Simulation summary

Calculations on a film with its surfaces parallel to the (110) planes of TaPd₂Zn (thickness ≈ 8 Å, Co substituted for the outermost Pd) with PBEsol yield an electron work function of 4.5 eV.
Calculations on lead replacing silver in Ca₂AgAl₇ (space group P4mm) (1/4 substitution) with HSE06 yield a DOS within ~0.4 eV of EF of 0.216 states/eV per atom.